First-principles data

compound  space group  case  functional  remark  result
CsBeBr₃  Cmc2₁, orthorhombic  (010) surface plane, d_slab = 7.1 Å  TM  -  ionization potential 6.36 eV
In₆PAs₅  Cm, monoclinic  -  PBEsol+D3(BJ)  doubtful: it includes the strain energy of another functional's geometry  formation energy -0.12 eV per atom
Ga₂Al₆As₆BiSb  Cm, monoclinic  -  DFT (r2SCAN)  -  density 4.546 g/cm³; mean distance to the nearest neighbour 2.490 Å; lattice constant a 28.04 Å; lattice constant b 4.103 Å; lattice constant c 7.101 Å; β of the conventional cell 104.7 °
ordered Hg₀.₆Zn₀.₄Se  Cm, monoclinic  Cd_Hg (site 2 of 3), 1 out of 9  MACE-MPA-0 (machine-learned potential)  -  substitution energy -0.86 eV
CsLiCdO2  P-1  (010) surface, 16.9 Å film  DFT (r2SCAN)  -  ionization potential 3.77 eV
MgZn5S4Se2  P3m1  Sb substituting for Se (next to 3 Mg and 1 Zn), 1 in 6  DFT-PBEsol  doubtful: the moment doesn't fit the electron count, so bands are partly filled on this k-mesh  net spin moment of the cell 0.750 μB; largest spin moment on one atom 0.194 μB
Sc5S2  C2/c  (100) surface, 14.5 Å film  DFT (r2SCAN)  -  surface energy 1.47 J/m²
Li₂CuPS₄  Aem2, orthorhombic  -  DFT (r2SCAN)  doubtful  mean electron effective mass 1.24 electron masses